Q: What does PBEsol give for EuCdPb (space group P63mc, no. 186)?
A: The volume per atom is 27.6 A^3/atom.

Task: estimate the rev-vdW-DF2 result for Ti2NbSi6 (space group C222).
Answer: average DOS within approximately ±0.2 eV of the Fermi level 0.308 states/eV per atom

Q: What does r2SCAN give for Ga4Bi3Sb (space group P-43m, no. 215)?
A: The calculated band gap E_g is 0.00 eV.

Task: estimate the PET-MAD-S 1.6 (machine-learned potential) result for a neutral H interstitial in WPtCu (space group P4/nmm) (54-atom cell, from the pure elements).
Answer: energy of formation 0.48 eV